According to DFT-HSE06, Sc2Co3Sn2 (Cm) has a density of states within about 0.4 eV of the Fermi level of 0.432 states/eV per atom.

According to mBEEF, Mg2Fe3P (R-3m) (remark: not the ground state) has a density of states within about 0.4 eV of the Fermi level of 0.643 states/eV per atom, a spin polarisation near the Fermi level of -39.22 % and a largest spin moment on one atom of 2.162 μB.

At the DFT-r2SCAN level, the neutral Co vacancy (V_{Co}) (site 1 of 3) in Co3Ni5 (Pmm2) (supercell of 32 atoms) shows a density of states within about 0.4 eV of the Fermi level of 1.052 states/eV per atom, a spin polarisation near the Fermi level of -73.61 % and a largest spin moment on one atom of 2.043 μB.

According to DFT-HSE06, PtAgCuAl3 (Pmm2) has a density of states within about 0.4 eV of the Fermi level of 0.348 states/eV per atom.

At the r2SCAN+D3(BJ)+SOC level, a neutral Al-on-Mg antisite defect (Al_{Mg}) (10-fold site) in BaMg8Al4 (I4/mmm) (supercell of 52 atoms) shows a density of states within about 0.4 eV of the Fermi level of 0.367 states/eV per atom.

According to DFT-r2SCAN, Cu3Si2 (R-3m) has a density of states within about 0.4 eV of the Fermi level of 0.264 states/eV per atom.

According to HISS, a neutral N interstitial in Zr6NO2 (Pnnm) (36-atom cell) has a density of states within about 0.4 eV of the Fermi level of 0.313 states/eV per atom.

At the DFT-r2SCAN level, MoSi7C8 (I-4m2) shows a density of states within about 0.4 eV of the Fermi level of 0.072 states/eV per atom, a spin polarisation near the Fermi level of 52.75 % and a largest spin moment on one atom of 1.106 μB.

According to DFT-r2SCAN, Ir on the W site (Ir_{W}) (8-fold site) in W2As3 (C2/m) (on 1 of 12 sublattice sites) has a density of states within about 0.4 eV of the Fermi level of 0.346 states/eV per atom.

According to DFT-r2SCAN, vanadium on the Hf site in HfFe4Pt (F-43m) (on 1 of 4 sublattice sites) (remark: doubtful) has a density of states within about 0.4 eV of the Fermi level of 0.701 states/eV per atom, a spin polarisation near the Fermi level of -54.74 %, a net spin moment of the cell of 37.19 μB and a largest spin moment on one atom of 2.604 μB.

According to DFT-PBEsol, a neutral Mn-on-Zr antisite defect (Mn_{Zr}) in CuMnZrS4 (Imma) (supercell of 28 atoms) has a density of states within about 0.4 eV of the Fermi level of 0.517 states/eV per atom, a spin polarisation near the Fermi level of -10.17 %, a net spin moment of the cell of 15.16 μB and a largest spin moment on one atom of 3.044 μB.

According to mBEEF, Pt12PdIn3 (P4/mmm) has a density of states within about 0.4 eV of the Fermi level of 0.810 states/eV per atom.

At the DFT-r2SCAN level, Mn on the Cr site (Mn_{Cr}) in Ta3Nb2CrC6 (P3m1) (on 1 of 4 sublattice sites) shows a density of states within about 0.4 eV of the Fermi level of 0.317 states/eV per atom, a spin polarisation near the Fermi level of -1.64 %, a net spin moment of the cell of 9.245 μB and a largest spin moment on one atom of 2.826 μB.

At the DFT-r2SCAN level, a 2D form of Zr2VTe6 shows a density of states within about 0.4 eV of the Fermi level of 0.409 states/eV per atom, a spin polarisation near the Fermi level of 51.64 % and a largest spin moment on one atom of 1.895 μB.

At the DFT-PBEsol level, F on the O site (F_{O}) in Ti3SiO (Cmcm) (on 1 of 6 sublattice sites) shows a density of states within about 0.4 eV of the Fermi level of 0.560 states/eV per atom.

According to optB88-vdW, substitutional Hf (Hf_{Ti}) (site 1 of 2) in titanium (Ti) (C2/m) (on 1 of 36 sublattice sites) has a density of states within about 0.4 eV of the Fermi level of 1.474 states/eV per atom.